First-principles data

Crystal & Symmetry & System & Theory & Remark & Result & observed \\
\hline
sphalerite-type CdSe & - & uniaxial [111] strain of -1.5% & MN15 & - & theoretical direct gap E$_{g}$,dir 2.436 eV & unstrained CdSe (zincblende, F-43m): band gap = 1.7 eV (300 K) \\
Rb$_{2}$HfBr$_{4}$I$_{2}$ & No. 12 & +2.4% [010] uniaxial strain, lateral dimensions fixed & HISS & - & theoretical energy band gap 4.32 eV & - \\
SiSeS & No. 10 & - & r2SCAN+D3(BJ) & without LO-TO splitting & highest optical phonon frequency at Γ 528 1/cm & - \\
PbTiO3 & Pm-3m & on the lattice of PbWO3 & r2SCAN & - & lowest zone-center optical phonon frequency (negative if imaginary) -239.2 1/cm & - \\
Ga$_{2}$AlN$_{3}$ & No. 36 & - & revTPSS & doubtful: it includes the strain energy of another functional's geometry & formation energy per atom -0.81 eV atom⁻¹ & - \\
Sc$_{6}$CuAuIn$_{4}$ & No. 139 & - & PET-MAD-S 1.6 (machine-learned potential) & - & volume 21.0 Å3/atom & - \\
ZrPSe & No. 71 & - & r2SCAN & - & unit cell dimension a 3.602 Å; lattice parameter b 5.039 Å; lattice parameter c 12.82 Å; mass density 5.743 g/cm³; avg. NN distance r$_{NN}$ 2.595 Å & - \\
Sr$_{3}$BaS$_{4}$ & No. 65 & - & PBEsol & doubtful & electron band mass 0.40 m_0 & - \\
LaLuAg$_{2}$Cu$_{2}$Zn$_{6}$ & No. 44 & - & SG4 & - & volume 16.9 Å3/atom & - \\
Mg$_{4}$SeTe$_{3}$ & No. 121 & (001) biaxial strain, ε = +0.8% & GW (G₀W₀@PBE) & - & theoretical energy band gap 3.47 eV & - \\
chalcopyrite-type ZnSiP$_{2}$ & - & uniaxial [110] strain of -2% & HSE12s & - & theoretical direct gap E$_{g}$,dir 2.038 eV; elastic strain energy 3.615 meV/atom; uniaxial stress σ (positive in tension) -3.064 GPa & unstrained ZnSiP2 (chalcopyrite, I-42d): smallest direct gap = 2.96 eV (298 K, at Gamma) \\
TaPt$_{6}$Al & No. 123 & - & r2SCAN+D3(BJ) & - & volume 15.0 Å3/atom & - \\
Cd$_{3}$SeTe$_{2}$ & No. 164 & - & PBEsol & - & lowest zone-center optical phonon frequency (negative if imaginary) 19.83 1/cm & - \\
CaPtFeSi$_{2}$ & No. 119 & - & r2SCAN & - & formation energy per atom -0.67 eV atom⁻¹ & - \\
TiIr$_{5}$P & No. 123 & - & mBEEF & - & formation energy per atom -0.59 eV atom⁻¹ & - \\
TiN & P-62m & on the lattice of TiO & GFN1-xTB (tight binding) & without LO-TO splitting & highest optical phonon frequency at Γ 545 1/cm & - \\
KAlSbH & No. 160 & (0001) biaxial strain, ε = +1% & r2SCAN & - & lowest zone-center optical phonon frequency (negative if imaginary) 83.40 1/cm; ε$_{∞}$ (isotropic average) 6.120; directionally averaged long-wavelength refractive index 2.474; n$_{e}$ − n$_{o}$ -0.650 & - \\
TiVGe & No. 25 & - & PBEsol+SOC & - & density of states within about 0.2 eV of the Fermi energy 0.730 states/eV per atom & - \\
RbCN & No. 59 & - & TM & - & volume 25.4 Å3/atom & - \\
Ca$_{2}$ZnY & No. 99 & - & r2SCAN & doubtful & ρλ along the c-axis 15.26 10⁻¹⁶ Ω m² & - \\
Mg$_{3}$ZnSe$_{4}$ & No. 166 & external pressure of 7.5 GPa & r2SCAN & - & unit cell dimension a 3.728 Å; lattice parameter c 36.51 Å; mass density 5.149 g/cm³; avg. NN distance r$_{NN}$ 2.628 Å; shortest Se–neighbor distance in the first coordination shell 2.604 Å; longest Se bond length in the first coordination shell 2.654 Å & - \\
Mn3Si & Pm-3n & - & PBEsol & - & density of states within about 0.2 eV of the Fermi energy 1.390 states/eV per atom; electron spin polarization in an energy window around E$_{F}$ 31.78 %; VRH shear modulus G 114.6 GPa; Young's modulus (Voigt–Reuss–Hill average) 301.3 GPa; stiffness matrix element C11 450.1 GPa; stiffness matrix element C12 181.5 GPa & - \\
Y$_{2}$NBi & No. 129 & - & MACE-MPA-0 (machine-learned potential) & - & lowest zone-center optical phonon frequency (negative if imaginary) 50.98 1/cm & - \\
Au$_{6}$CdAg & No. 65 & - & rev-vdW-DF2 & doubtful: it includes the strain energy of another functional's geometry & formation energy per atom -0.09 eV atom⁻¹ & - \\